Calculated properties

HSE06+D3 predicts that a freestanding sheet of ScI3 [#148] (1L nanosheet) has an electron affinity of 3.62 eV.

DFT-PBEsol predicts that a slab cut parallel to the (100) plane of Ba2TiSe4 (~7 Å thick, indexed on the ordered crystal's axes, outermost Se replaced by S) (remark: doubtful: the smearing may have much effect on the result) has an electron affinity of 4.09 eV.

rev-vdW-DF2 predicts that a freestanding sheet of Hf2Zr3S7Se3 [#8] (1L nanosheet) has an electron affinity of 5.42 eV.

DFT-HSE06 gives CsRbTlSb (010) [#44] (12.4 Å thin film) an electron affinity of 1.48 eV.

PBEsol+D3 predicts that a freestanding sheet of monoclinic GaTe [#12] (1L nanosheet) has an electron affinity of 3.55 eV.

DFT-HSE06 gives AgZnGaS3 (010) [#8] (9.5 Å thin film) an electron affinity of 3.68 eV.

AM05 gives TeSe (001) [#19] (11.2 Å thin film) an electron affinity of 3.96 eV.

PBEsol+D3(BJ) gives the (100) surface of Mg2AgAlS4 [I-42m] (5.7 Å film) an electron affinity of 4.26 eV.

r2SCAN+D3(BJ)-ATM predicts that LaAuO (101) [#129] (10.6 Å thin film) has an electron affinity of 3.24 eV.

DFT-PBEsol predicts that ordered Mg0.5Cd0.5Te (110) [#26] (15.8 Å thin film) has an electron affinity of 3.86 eV.

rev-vdW-DF2 gives a freestanding sheet of HgBr2 [#164] (4-layer) an electron affinity of 5.54 eV.

DFT-HSE06 predicts that a neutral P_As center in a sheet of AsP5 (simulation box of 30 atoms) (remark: doubtful) has an electron affinity of 3.89 eV.

HSEsol predicts that a sheet of LaHBr2 [P63/mmc] (2 layers) has an electron affinity of 2.84 eV.

DFT-PBEsol predicts that CaZn2Bi2 (10-11) [#164] (3.5 Å thin film) has an electron affinity of 3.67 eV.

DFT (LDA) predicts that the (010) surface of LiC2HO2 [P-1] (9.4 Å film) has an electron affinity of 3.48 eV.

rVV10 gives a freestanding sheet of SnPtS2Se2 [#8] (4-layer) (remark: doubtful) an electron affinity of 4.86 eV.